DFT results

optB88-vdW gives PdAu2In4 (R-3m) (remark: doubtful: it includes the strain energy of another functional's geometry) a ΔEf of -0.27 eV atom⁻¹.

DFT (PBEsol) gives Fe₂IrRh₃Pt₃ (Cm) (ε_biax = +1% in the (010) plane) (remark: not the ground state) a density of states N(E) averaged over approximately EF ± 0.2 eV of 1.249 states/eV per atom, a spin polarization ratio near the Fermi energy of 5.12 %, a largest local spin magnetic moment μ_spin of 2.920 μB, an energy difference ΔE with respect to the unstrained lattice of 3.000 meV atom⁻¹ and a half-trace of the in-plane stress tensor (compression negative) of 3.282 GPa.